Simulation summary

PBE predicts that HfZrN2 (Pmmn) has a near-Fermi-level density of states (DOS, window half-width ≈ 0.4 eV) of 0.249 states/eV per atom. LDA gives Ag2Ni3SbO8 (R-3m) (at 12 GPa) a near-Fermi-level density of states (DOS, window half-width ≈ 0.4 eV) of 0.434 states/eV per atom, an electron spin polarization in an energy window around E_F of 66.01 % and a maximum atom-resolved spin moment of 0.722 μB. r2SCAN gives the Au-In-Sn compound Au2In3Sn (R-3m) (R-3m order with 50% unlike pairs) a near-Fermi-level density of states (DOS, window half-width ≈ 0.4 eV) of 0.311 states/eV per atom and a total energy with respect to the R3m-ordered phase of -0.593 meV per atom. PBEsol gives the Y-Fe-Al compound YFe4Al8 (I4/mmm) (-0.8% biaxial strain in the (001) plane) a near-Fermi-level density of states (DOS, window half-width ≈ 0.4 eV) of 0.574 states/eV per atom, an electron spin polarization in an energy window around E_F of -25.28 %, a maximum atom-resolved spin moment of 1.327 μB, an E_strained − E_unstrained of 1.888 meV per atom and an average in-plane normal stress (+ tensile, − compressive) of -2.578 GPa. PBE predicts that the chromium iron nickel phosphide CrFeNi2P2 (P-62m) (-3% biaxial strain in the (0001) plane) has a near-Fermi-level density of states (DOS, window half-width ≈ 0.4 eV) of 0.755 states/eV per atom, an electron spin polarization in an energy window around E_F of -29.17 %, a maximum atom-resolved spin moment of 1.674 μB, an E_strained − E_unstrained of 14.44 meV per atom and an average in-plane normal stress (+ tensile, − compressive) of -7.747 GPa. r2SCAN predicts that Mn5Si3-type Si3Y5 (-1.5% uniaxial strain along [0001]) has a near-Fermi-level density of states (DOS, window half-width ≈ 0.4 eV) of 0.562 states/eV per atom, an E_strained − E_unstrained of 1.991 meV per atom and a tension-positive uniaxial stress of -1.773 GPa. PBEsol gives Fe5B2Si (I4/mcm) a near-Fermi-level density of states (DOS, window half-width ≈ 0.4 eV) of 0.872 states/eV per atom, an electron spin polarization in an energy window around E_F of -40.41 % and a maximum atom-resolved spin moment of 2.100 μB. PBE predicts that the iron zinc oxide Fe5ZnO8 (F-43m) (+2.4% uniaxial strain along [110]) (remark: doubtful) has a near-Fermi-level density of states (DOS, window half-width ≈ 0.4 eV) of 0.508 states/eV per atom and an electron spin polarization in an energy window around E_F of -42.23 %. rev-vdW-DF2 gives NbSe5Te3W3 (Cm) (+3% biaxial strain in the (100) plane) (remark: doubtful) a near-Fermi-level density of states (DOS, window half-width ≈ 0.4 eV) of 0.295 states/eV per atom. WC predicts that cubic dititanium carbide has a near-Fermi-level density of states (DOS, window half-width ≈ 0.4 eV) of 0.533 states/eV per atom. LDA gives CuCo2S4 (Fd-3m) (at 10 GPa) a near-Fermi-level density of states (DOS, window half-width ≈ 0.4 eV) of 0.400 states/eV per atom. PBEsol predicts that InAg3O2 (Cmce) (-1.5% biaxial strain in the (100) plane) has a near-Fermi-level density of states (DOS, window half-width ≈ 0.4 eV) of 0.112 states/eV per atom. r²SCAN+D3(BJ) gives Sr3ZrRuO7 (I4mm) a near-Fermi-level density of states (DOS, window half-width ≈ 0.4 eV) of 0.175 states/eV per atom, an electron spin polarization in an energy window around E_F of -85.66 % and a maximum atom-resolved spin moment of 1.191 μB. PBEsol gives Nb2VN3 (P-6m2) a near-Fermi-level density of states (DOS, window half-width ≈ 0.4 eV) of 0.204 states/eV per atom. BLYP gives Sn4C9Si3 (P3m1) (+2.4% biaxial strain in the (0001) plane, other dimensions held) a near-Fermi-level density of states (DOS, window half-width ≈ 0.4 eV) of 0.155 states/eV per atom. PBE predicts that the tungsten molybdenum vanadium sulfide WMo2VS8 (Pmm2) has a near-Fermi-level density of states (DOS, window half-width ≈ 0.4 eV) of 0.237 states/eV per atom. SCAN gives the cobalt nickel silicide Co3Ni2Si10 (C2/m) (-1.5% uniaxial strain along [010]) a near-Fermi-level density of states (DOS, window half-width ≈ 0.4 eV) of 0.204 states/eV per atom. MS2 predicts that the indium gold oxide InAuO (Cmme) has a near-Fermi-level density of states (DOS, window half-width ≈ 0.4 eV) of 0.132 states/eV per atom. PBEsol predicts that the titanium hafnium oxide Ti2HfO5 (Cm) (+2.4% biaxial strain in the (001) plane) has a near-Fermi-level density of states (DOS, window half-width ≈ 0.4 eV) of 0.413 states/eV per atom, an E_strained − E_unstrained of 14.15 meV per atom and an average in-plane normal stress (+ tensile, − compressive) of 7.617 GPa. PBEsol predicts that the palladium tungsten sulfide PdWS4 (Imma) has a near-Fermi-level density of states (DOS, window half-width ≈ 0.4 eV) of 0.535 states/eV per atom. PBE predicts that ordered HfS0.5Se0.5Te (P3m1) has a near-Fermi-level density of states (DOS, window half-width ≈ 0.4 eV) of 0.221 states/eV per atom. PBE+D3(BJ) gives PtSeTe (P-3m1) (P-3m1 order with 25% unlike pairs) a near-Fermi-level density of states (DOS, window half-width ≈ 0.4 eV) of 0.333 states/eV per atom and a total energy minus that of the P-3m1 configuration in which 50% of pairs are unlike of 12.32 meV per atom. r2SCAN predicts that the hafnium molybdenum silicide HfMoSi4 (Cmme) (on the lattice of WMoSi4) (remark: doubtful) has a near-Fermi-level density of states (DOS, window half-width ≈ 0.4 eV) of 0.273 states/eV per atom. r2SCAN predicts that the chromium phosphide Cr3P (I-4) (+1% biaxial strain in the (001) plane) (remark: doubtful: the average over energy may be far from the value at the Fermi level itself, and can even change the other way) has a near-Fermi-level density of states (DOS, window half-width ≈ 0.4 eV) of 0.943 states/eV per atom.